DFT results

| Compound | Space group | Method | Remark | Result |
|---|---|---|---|---|
| orthorhombic HfSi (210)/cubic C (100) | - | r2SCAN+rVV10 with HSE06 band edges | this method failed a lab check: a barrier's change between two metals on one substrate | φBn 4.29 eV; φBp 1.01 eV |
| tetragonal Zr3Te (110) grown on perovskite YScO3 (001) | - | r2SCAN+rVV10 | this method failed a lab check: work of separation | interface separation energy 2.16 J/m^2 |
| P63/mmc Be(0001) on Fm-3m MgO(100) | - | r2SCAN+rVV10 | this method failed a lab check: work of separation | interface separation energy 0.653 J/m^2 |
| hexagonal ZnS (10-10) [4H polytype] grown on orthorhombic Cu2CdGeS4 (010) | - | r2SCAN+rVV10 | - | interface separation energy 0.554 J/m^2; minimum atom–atom distance between film and substrate 2.30 Å; interfacial dipole 0.259 eV |
| rhombohedral Te4O9 (0001) grown on hexagonal WS2 (0001) | - | r2SCAN+rVV10 | - | interface separation energy 0.290 J/m^2; minimum atom–atom distance between film and substrate 3.26 Å; interfacial dipole -0.0486 eV |
| PdMg | P4/mmm | r2SCAN | - | net spin moment 0.00 Bohr magnetons per atom |
| P-31c Ti6O(0001) on F-43m AlSb(111)B | - | r2SCAN+rVV10 | - | minimum atom–atom distance between film and substrate 2.75 Å; interfacial dipole -0.581 eV |
| cementite-type Cr3C (011)/hexagonal AlN (11-20), coincidence cell 2 | - | r2SCAN+rVV10 with HSE06 band edges | this method failed a lab check: a barrier's change between two metals on one substrate | φBn 2.50 eV; φBp 3.14 eV |